HSE06-D3(BJ) on r²SCAN+rVV10 geometries predicts that a parallel bilayer of PtSe2 on HfSe2 in AbC CaB stacking (sites lettered from the bottom, anions in capitals, strained to a common lattice) (remark: not checked against measurements) has an electrostatic potential step (vacuum above minus below) of 49.8 mV.